Q: What does r²SCAN give for the recoil ejection of SiF3 from the surface of Si0.5Ge0.5(100)-(2×1), with one H on each dimer atom, then modified (H replaced by F: 6.5 per nm²) (center-of-mass impulse on SiF3 along the outward normal, with its Si atom 0.98 Å below the highest atom and 1 Si-Ge bond to the substrate, cell area 1.22 nm², T = 0 K) (remark: not checked against measurements)?
A: The energy cost of removing a neutral SiF3 group with both fragment and surface held rigid is 2.83 eV.